DFT results

Compound & Space group & Case & Functional & Remark & Result & experiment \\
\hline
ScIn2AlN4 & R-3m & - & HSE06 hybrid DFT & - & computed minimum direct band gap 2.919 eV & - \\
RbNaMg2As2 & P4mm & - & DFT (PBEsol) & - & frequency of the lowest Γ-point optical mode (negative values denote imaginary frequencies) 76.33 cm⁻¹ & - \\
cesium nitrate & Pmmn & - & DFT-LDA & - & ε∞ (isotropic average) 2.523; mean long-wavelength refractive index 1.588 & CsNO3 (hexagonal, P31): refractive index = 1.55 \\
LaAgCdSb2 & P3m1 & - & PET-OMAD-S (machine-learned potential) & - & heat of formation -0.5 eV/atom & - \\
ScAlCO & P63mc & -0.8% uniaxial strain along [1-100] & DFT (PBEsol) & without LO-TO splitting & top zone-centre optical mode 809 cm⁻¹ & - \\
Ba3CaMg2 & P4/mmm & - & r2SCAN meta-GGA & - & ρ(300 K) 56 micro-ohm cm & - \\
Cu2MoBr6 & R-3 & ε_biax = +1.2% in the (0001) plane & PBEsol+SOC & - & magnetic moment per atom 0.2 μB per atom & - \\
platinum & - & ε_biax = +0.5% in the (110) plane & WC & - & mean density of states in a window of roughly ±0.2 eV centred on EF 1.792 states/eV per atom; ⟨vF⟩ 4.314 10⁵ m/s; unscreened plasma energy averaged over polarisation directions 8.761 eV; ρ × λ (directional average) 3.475 10⁻¹⁶ Ω m²; strain-induced change in total energy 0.846 meV atom⁻¹; average of the two in-plane principal stresses (tension taken as positive) 1.719 GPa & unstrained Pt (Fm-3m): plasma energy = 6.6 eV (300 K, infrared Drude fit) \\
Na2LaBiTe4 & P2/m & - & DFT-LDA & - & heat of formation -0.9 eV/atom & - \\
Al2Te2BrI & Cm & - & optPBE-vdW & - & frequency of the lowest Γ-point optical mode (negative values denote imaginary frequencies) 33.02 cm⁻¹ & - \\
CdHg2Zn2S5 & Imm2 & - & DFT-LDA & doubtful: it includes the strain energy of another functional's geometry & heat of formation -0.6 eV/atom & - \\
K2ZnSiTe4 & I-42m & - & N12 & - & Debye temperature from elastic constants 159.4 K & - \\
half-Heusler ScAuSn & F-43m & - & HSEsol & - & computed minimum direct band gap 1.720 eV & - \\
LaScPS & R3m & on the lattice of LaYPS & HSE06 hybrid DFT & - & computed Eg 0.0 eV & - \\
ZnScIrPt & F-43m & - & r2SCAN meta-GGA & - & mass per unit volume 13.51 g/cm3; average distance from each atom to its closest neighbor 2.708 angstrom; unit-cell parameter a 6.254 angstrom; average Zn-site bond length (8 nearest neighbors) 2.708 angstrom & - \\
B3GaAlSb5 & R3m & - & r2SCAN+SOC & doubtful: it includes the strain energy of another functional's geometry & heat of formation 0.3 eV/atom & - \\
Y2MoO6 & I-42m & - & PET-OMat-S (machine-learned potential) & - & B0 120 GPa & - \\
Ti3C2As & P63/mmc & - & r2SCAN meta-GGA & - & mean density of states in a window of roughly ±0.4 eV centred on EF 0.419 states/eV per atom & - \\
CoNiB & Fmmm & - & HSE06 hybrid DFT & - & mean density of states in a window of roughly ±0.4 eV centred on EF 0.280 states/eV per atom; spin polarization P close to the Fermi level -32.90 %; largest single-site spin moment (m_max) 1.773 μ_B & - \\
MoPt3 & R-3m & - & DFT-LDA & doubtful: it includes the strain energy of another functional's geometry & heat of formation -0.2 eV/atom & - \\
Zr3NbGa2N2 & P3m1 & in the Ti3NbGa2N2 lattice & r2SCAN meta-GGA & - & average distance from each atom to its closest neighbor 2.285 angstrom; average Zr-site bond length (3 nearest neighbors) 2.161 angstrom & - \\
GeSn3O8 & Pmmm & on the lattice of HfSn3O8 & r2SCAN meta-GGA & - & computed minimum direct band gap 0.811 eV & - \\
HfMoGe & Pnma & ε_biax = +1% in the (010) plane & SevenNet-0 (machine-learned potential) & - & frequency of the lowest Γ-point optical mode (negative values denote imaginary frequencies) 57.13 cm⁻¹ & - \\
K2BeO2 & I4/mmm & - & PBEsol+D3(BJ) & - & average electron effective mass 0.49 m0 & - \\